Simulation summary

compound  space group  case  method  remark  enthalpy relative to the C2/m phase [meV/atom]
BiP (bismuth monophosphide)  P2_1/m  P = 0.5 GPa  RPA@r²SCAN  doubtful: it includes the strain energy of another functional's geometry  7.04